Calculated properties

compound; symmetry; system; method; remark; surface formation energy [J/m2]; expt.
(11-20)-oriented rhombohedral AlAs4BGa2 surface; R3m; 5.8 Å slab; HSE06; -; 0.59; -
(100)-oriented monoclinic Ge2NbSi2W surface; C2/m; 16.3 Å slab; SevenNet-l3i5 (machine-learned potential); -; 0.96; -
AgCd2GaSe4; I-42m; (100) surface, 9.0 Å film; r2SCAN; -; 0.58; -
MgZnO2; Pmma; (100) surface, 14.8 Å film; rigid-ion Morse (force field); -; 1.06; -
Ag3PTe4; Pmn21; (100) surface, 13.0 Å film; PBEsol; -; 0.26; -
(11-20)-oriented rhombohedral CoCu2Ni surface; R-3m; 7.4 Å slab; EAM (force field); -; 1.92; -
(001)-oriented rock-salt NaCl surface; Fm-3m; 5.6 Å slab; PBEsol+D3(BJ); -; 0.34; surface energy = 0.3 J/m² ((001) face, extrapolated to 0 K, cleavage or contact angle)
(010)-oriented orthorhombic Au7Ga2Zn2 surface; Imm2; 6.2 Å slab; r2SCAN; -; 0.61; -
(110)-oriented tetragonal InV2 surface; I4/mmm; 4.5 Å slab; r2SCAN; -; 1.74; -
(100)-oriented tetragonal CaPt3Si surface; I4mm; 6.0 Å slab; r2SCAN+SOC; doubtful: it includes the strain energy of another functional's geometry; 1.48; -
(100)-oriented tetragonal vanadium(II) oxide surface; P4/nmm; 12.6 Å slab; WC; doubtful: it includes the strain energy of another functional's geometry; 1.12; -
(100)-oriented tetragonal CuNiSi2Zr surface; I-4m2; 3.7 Å slab; LDA; doubtful: it includes the strain energy of another functional's geometry; 2.35; -
(100)-oriented orthorhombic FeRuSi surface; Cmcm; 5.7 Å slab; HSE06; doubtful: it includes the strain energy of another functional's geometry; 2.24; -
(110)-oriented tetragonal GeTaTi2 surface; P4/mmm; 4.7 Å slab; PBEsol; -; 2.03; -
(110)-oriented orthorhombic AlAsGaN surface; Pmn2_1; 12.6 Å slab; PBEsol; -; 0.89; -
(010)-oriented monoclinic AuCa2Ge2 surface; C2/m; 6.6 Å slab; r2SCAN+SOC; doubtful: it includes the strain energy of another functional's geometry; 1.13; -
(010)-oriented monoclinic Ag2CdSeSiTe3 surface; Cm; 13.1 Å slab; r2SCAN; -; 0.37; -
(010)-oriented monoclinic Cd4MgSeTe4 surface; Cm; 6.8 Å slab; HSE06; -; 0.29; -
(110)-oriented cubic IrNiScY surface; F-43m; 11.6 Å slab; HISS; doubtful: it includes the strain energy of another functional's geometry; 1.38; -
(010)-oriented monoclinic Au5Sc surface; C2/m; 8.1 Å slab; PBEsol; -; 1.35; -
(11-20)-oriented trigonal Cd2MgSe2Te surface; P3m1; 6.6 Å slab; r2SCAN; -; 0.37; -
(110)-oriented cubic BaGaPd surface; P2_13; 9.6 Å slab; vdW-DF3-opt2; doubtful: it includes the strain energy of another functional's geometry; 0.75; -
(001)-oriented monoclinic Ag2Al surface; C2/c; 11.5 Å slab; HSE06; doubtful: it includes the strain energy of another functional's geometry; 0.81; -
(100)-oriented tetragonal PbTe3 surface; P4/nmm; 6.7 Å slab; HSE06; doubtful: it includes the strain energy of another functional's geometry; 0.23; -
(110)-oriented orthorhombic CaPPt surface; Pmc2_1; 11.5 Å slab; PET-OMat-S (machine-learned potential); -; 1.06; -
(110)-oriented tetragonal Ni5Pt surface; P4/mmm; 5.5 Å slab; MACE-MPA-0 (machine-learned potential); -; 2.28; -
(001)-oriented orthorhombic perovskite zinc metagermanate surface; -; 7.5 Å slab; HSE06; -; 1.21; -
(10-11)-oriented trigonal MgN2Zn2 surface; P-3m1; 10.2 Å slab; r2SCAN; -; 1.10; -
(001)-oriented monoclinic Cl6In2Zr surface; C2/m; 11.5 Å slab; PET-MAD-S 1.6 (machine-learned potential); doubtful; 0.02; -
IrPtNi2Al4; I4mm; (100) surface, 10.1 Å film; r2SCAN; -; 1.67; -
Y3PtAl3Ge2; P-62m; (10-10) surface, 12.0 Å film; HISS+SOC; doubtful: it includes the strain energy of another functional's geometry; 1.04; -
(10-10)-oriented trigonal As2GaIn2Sb surface; P-3m1; 3.4 Å slab; vdW-DF2; doubtful: it includes the strain energy of another functional's geometry; 0.35; -